First-principles data

An ordered monolayer of the phosphonic acid C12H11O3P (R-PO(OH)2 → RPO3H* + ½ H2, R = biphenyl-4-yl) on bare (100)-oriented copper surface (5.26 molecules per nm², 2 per cell) was studied in BEEF-vdW on rev-vdW-DF2 geometries (remark: not checked against measurements), where its φ (uncoated substrate) equals 4.74 eV.
An ordered monolayer of the carboxylic acid C3H6O2 (R-COOH → RCOO* + ½ H2, R = ethyl) on bare (110)-oriented tungsten surface (3.54 molecules per nm², 1 per cell) was studied in optB88-vdW on rev-vdW-DF2 geometries (remark: not checked against measurements; noisy by about 0.05 eV), where its φ (uncoated substrate) equals 5.05 eV.
Within r2SCAN+rVV10 on rev-vdW-DF2 geometries, an ordered monolayer of the carboxylic acid C7H6O2 (R-COOH → RCOO* + ½ H2, R = phenyl) on bare (110)-oriented molybdenum surface (3.58 molecules per nm², 1 per cell) (remark: not checked against measurements) is found to have a φ (uncoated substrate) of 4.76 eV.